First-principles data

crystal  space group  system  method  remark  result
C_i (within the layer) in free-standing single-layer InSe  -  -  HSE06  the same atoms are lower as another defect; such sites, shapes and spins missed their lab check  total spin magnetization for charge state -2 0.0 μ_B; shortest C–In interatomic distance at charge -2 2.12 Å; Bader charge on C (q = -2) -1.44 e
4H-carborundum  -  Ir incorporated on the Si sublattice (IrSi), at the 2b Wyckoff position with 4 C nearest neighbours, average distance 1.89 Å  HSE06  spin-orbit coupling matters here, and is left out; less sure for a partly filled d or f shell; the host's gap may be too narrow  donor level (+/0) above Ev 1.76 eV; donor level (+/0) below Ec 1.38 eV; acceptor level (0/-) above Ev 2.33 eV; acceptor level (0/-) below Ec 0.81 eV; double acceptor level (-/2-) above Ev 2.77 eV; double acceptor level (-/2-) below Ec 0.37 eV
dissociative electron attachment to gas-phase PFCl₂ yielding Cl⁻ and PFCl  -  -  ωB97M-V//ωB97X-D3(BJ)  not checked against measurements  Eth (thermochemical, 0 K) -0.06 eV
Lu3Cu3Ga8  Immm  r2SCAN structure, axes a < b < c  HSE06  -  Sharvin conductance per unit area through the (001) plane 0.230 ×10¹⁵ S/m²; Sharvin conductance per unit area through the (100) plane 0.300 ×10¹⁵ S/m²; Sharvin conductance per unit area through the (010) plane 0.300 ×10¹⁵ S/m²; Sharvin conductance per unit area through the (110) plane 0.296 ×10¹⁵ S/m²; Sharvin conductance per unit area through the (101) plane 0.294 ×10¹⁵ S/m²; Sharvin conductance per unit area through the (011) plane 0.297 ×10¹⁵ S/m²
a-InGaZnO (In:Ga:Zn = 1:3:6)  -  O atom (bonded to 2 Ga and 2 Zn; 3.25 Å from the defect) at an O vacancy holding two H (charge +2; as one H on metal and a hydroxyl; the missing O was bonded to 1 In, 1 Ga and 2 Zn; nearest metals Ga at 1.9 Å, Zn at 2.0 Å, Zn at 2.2 Å, In at 3.1 Å and Ga at 3.5 Å)  r2SCAN  such values missed their lab check; a learned potential made the glass  ¹⁷O quadrupolar coupling constant C_Q 2.74 MHz; asymmetry ηQ of the quadrupole coupling tensor 0.30
fcc Ir(111) with 7.8 F atoms per nm², deposited at random and annealed  -  mean of 2 samples, 102 Å² surface cell  PBEsol + SOC + Boltzmann transport  the same calculation in r2SCAN missed its lab check  non-specularity 1 − p of electron scattering (0 if specular) 0.804; resistivity increase due to surface scattering times film thickness, per surface, for thick films 5.01 μΩ cm nm
the gas-phase dissociative electron attachment e⁻ + HfF4(SMe2) → HfF3(SMe2)⁻ (as loosely held pieces) + F  -  -  ωB97M-V//ωB97X-D3(BJ)  not checked against measurements  Eth (thermochemical, 0 K) 6.21 eV
a-InGaZnO (In:Ga:Zn = 2:1:2)  -  O atom (neighbours Ga at 1.83 Å (which has 3 O), In at 2.22 Å (5 O), In at 2.37 Å (6 O), In at 2.46 Å (6 O); 3.32 Å from the defect) at an O vacancy (charge +1; the missing O was bonded to 1 In and 2 Ga; nearest metals Ga at 1.7 Å, Ga at 1.9 Å, In at 2.6 Å, Ga at 3.1 Å and Zn at 3.4 Å)  HSE06 on r2SCAN geometries  not checked against measurements; a learned potential made the glass; this form is never the stable one in HSE06  ¹⁷O Fermi contact term -39.4 MHz; smallest-magnitude ¹⁷O A-tensor principal component -27.0 MHz; intermediate-magnitude principal component of the oxygen-17 hyperfine interaction -27.1 MHz; oxygen-17 principal hyperfine parameter A of largest magnitude -64.0 MHz
gaseous ScCl3  -  name: scandium trichloride  ωB97X-D3(BJ)  -  mode 1 harmonic frequency (6 modes sorted low to high) 74 cm⁻¹; mode 2 harmonic frequency (6 modes sorted low to high) 94 cm⁻¹; mode 3 harmonic frequency (6 modes sorted low to high) 97 cm⁻¹; mode 4 harmonic frequency (6 modes sorted low to high) 361 cm⁻¹; mode 5 harmonic frequency (6 modes sorted low to high) 493 cm⁻¹; mode 6 harmonic frequency (6 modes sorted low to high) 494 cm⁻¹
MgO  Fm-3m  recoiling Mg atom, bonded to 6 O, 184-atom cell at 0 K, kicked along [-0.1 0.11 -1], 8° from pointing at a bonded neighbour, on a line that passes 0.3 Å from the O atom 2.1 Å ahead, one trajectory after a recoil of 97.2 eV  HSE06 on r2SCAN geometries  not checked against measurements  stored energy of the relaxed damage 9.67 eV
an O vacancy in amorphous In-Ga-Zn oxide (In:Ga:Zn = 10:1:1)  -  mean over sites, Fermi level at the conduction band minimum, against ½O2  HISS  a learned potential made the glass; not checked against measurements; some of its traps are shallow in r2SCAN, and may ionise in a larger cell  formation energy of the defect in the 0 charge state 3.71 eV
short-circuited Ru(0001)/Hf₀.₅Zr₀.₅O₂(111)/Ru(0001) capacitor with a polar Pca2_1 film  -  6 cation planes thick, ordered alloy, at -2% biaxial strain, hcp Ru strained to fit the film, abrupt single-domain model, polarization counted from cubic fluorite  PBEsol on r2SCAN+rVV10 geometries  the same calculation in HSE06 missed its lab check  electron Schottky barrier height with polarization pointing away from the interface 1.54 eV; n-type Schottky barrier with polarisation pointing towards the interface 1.75 eV; Φp (P pointing away from the interface) 2.52 eV; EF − EV at the interface that the polarisation points towards 2.32 eV
gas-phase reaction Co(acac)(C2H4)2 + H2 → CoH(C2H4)2 + Hacac  -  acac: acetylacetonato  r2SCAN-D4//PBE0-D3(BJ)  not checked against measurements; a ground state's spin is unsure  reaction enthalpy change, ΔH_rxn (298 K) 149.9 kJ/mol
the aqueous cleavage of the Si-C bond of Si(OH)3-CH2Cl (a cluster model of a low-k film, as made or after a plasma) by HF2⁻  -  3 further explicit waters, etchant at 1 mol/L, associative path  ωB97M-V/SMD//B3LYP-D4  this method missed its lab check  gas-phase electronic contribution to the activation free energy at 25 °C -40.0 kJ/mol; contribution of implicit solvation to the free energy of activation at 25 °C 104.4 kJ/mol; zero-point correction to the Gibbs free energy barrier at 25 °C 8.1 kJ/mol; thermal contribution to the activation enthalpy (excluding zero-point energy) at 25 °C -2.3 kJ/mol; -TΔS term in the Gibbs free energy barrier at 25 °C 58.0 kJ/mol
a-InGaZnO (In:Ga:Zn = 4:2:3)  -  O atom (bonded to 1 In, 1 Ga and 1 Zn at 1.89 to 2.08 Å), quenched sample no. 1, free of defects  r2SCAN with semicore states  such values missed their lab check; a learned potential made the glass  ¹⁷O quadrupolar coupling constant C_Q -2.15 MHz
gas-phase reaction Al(CH3)ClI → AlCl + CH3I  -  -  ωB97M(2)//PBE0-D3(BJ)  not checked against measurements  molar enthalpy of reaction at 298 K 253.8 kJ/mol
F-terminated α-Al₂O₃(0001) (10.2 F/nm²)  -  ligand transfer F* + SiCl2(CH3)2 → Cl* + SiFCl(CH3)2, which hands Cl to a top Al atom (originally bonded to 2 O and 2 F), 1.37 nm² supercell  r2SCAN+rVV10  the starting site has a lower form  TS Bader partial charge on the reacting Al atom 2.58 e; TS Bader partial charge on the reacting F atom -0.91 e; TS Bader partial charge on the reacting Si atom 2.91 e; TS Bader partial charge on the reacting Cl atom -0.76 e
gas-phase reaction Hf(CH3O)(MeCp)2(CH3) + cyclo[NHSiH2NHSiH2] → Hf(cyclo[NSiH2NHSiH2])(CH3O)(MeCp)(CH3) + MeCpH  -  second reactant: a molecular model of a silazane ring of two Si; surface modeled: silicon nitride; MeCpH: 1-methylcyclopentadiene  ωB97X-D3(BJ)  -  first reactant's reacting Hf–C bond length 2.50 Å; Mayer bond order of the reacting Hf-C bond in the first reactant 1.63; Hf partial charge in the first reactant (Hirshfeld scheme) 0.56 e
cyclo[C(CHCH)CHCHCHCH]* + O* → cyclo[C(CCH)CHCHCHCH]* + OH* on Mo(110)  -  -  harmonic transition-state theory on r2SCAN+rVV10//rev-vdW-DF2  the same calculation in rev-vdW-DF2 missed its lab check on barriers  log10(kf/s⁻¹) at 200 °C, per site at unit coverages -4.6; log10(kf/s⁻¹) at 300 °C, per site at unit coverages -1.5; log10(kf/s⁻¹) at 400 °C, per site at unit coverages 0.7; log10 of the reverse reaction rate per site in s⁻¹ at unit coverages and 300 °C 4.6
Al₀.₇₅Sc₀.₂₅N:Zr with compensating cation vacancies, layered hexagonal with the layers fixed flat, cation-site fractions 6.25% Zr and 2.08% vacant  -  no applied stress, one SQS realization with cell contents Al₃₂Sc₁₂Zr₃N₄₈  LDA  not checked against measurements  total energy relative to the wurtzite structure 44.6 meV per formula unit
3-atom tin cluster on the (111) surface of silicon, each top Si atom capped by one H  -  not reacted with the substrate  rev-vdW-DF2  the same calculation in r2SCAN+rVV10 missed its lab check; rests on an intact structure that is metastable against reacting with the surface  energy of the heaped or upright form less the flat-lying form -0.39 eV
ionization equilibrium [Fe(OH)(H₂O)₅]⁺ ⇌ H⁺ + [Fe(OH)₂(H₂O)₄] in aqueous media  -  -  r2SCAN-D4/SMD//B3LYP-D4 with 12 explicit outer waters  the same calculation in ωB97M-V/SMD missed its lab check; the method's mean absolute error on like measurements is 2.6 log units  −log₁₀ Ka (T = 25 °C) 7.8
ionizing collision of an electron with a free ZrOF molecule producing ZrO + F⁺ + 2e  -  -  PBE0-D3(BJ)//ωB97X-D3(BJ)  not checked against measurements; a ground state's spin is unsure  Eth (thermochemical, 0 K) 23.70 eV
first intermediate in the aqueous cleavage of the Si-O bond of Si(OH)2F-OSi(OH)3 (a cluster model of SiO2) by HF with H3O⁺  -  3 further explicit waters, etchant at 1 mol/L, its parts already together, associative path; at this point: adduct  ωB97M-V/SMD//B3LYP-D4  -  Si-O Wiberg bond order (bond to the leaving group) 0.64; IAO partial charge of the central Si 1.97 e; leaving O atom charge (IAO) -1.02 e